Simulation summary

According to PBEsol on HSE06 geometries, niobium substituting for gallium (NbGa) in alpha-gallium nitride (charge +1, spin 1/2, about C1 symmetry, nucleus: Ga with 4 N at 1.93 to 1.96 Å, 3.28 Å from the atom with the most spin, the higher in isotropic coupling's size of 2 such) (remark: the isotropic part lacks core polarization) has a ⁶⁹Ga isotropic hyperfine coupling of 138 MHz and a Ga-69 dipolar hyperfine constant A_dip (A∥ = A_iso + 2A_dip) of 4.65 MHz.
According to PBEsol on HSE06 geometries, the lithium–aluminum complex (LiGa–AlGa) in monoclinic gallium oxide (charge -1, spin 1/2, on the Ga site with 4 O at a mean 1.84 Å and the Ga site with 6 O at a mean 2.00 Å, about C1 symmetry, nucleus: Ga with 6 O at 1.93 to 2.09 Å, 2.01 Å from the atom with the most spin) (remark: the isotropic part lacks core polarization) has a ⁶⁹Ga isotropic hyperfine coupling of -67.2 MHz and a Ga-69 dipolar hyperfine constant A_dip (A∥ = A_iso + 2A_dip) of -0.74 MHz.